{"compound": "Cu₂GaO₄Y", "space_group": "Imm2", "method": "HSE06", "theoretical band gap [eV]": 2.55}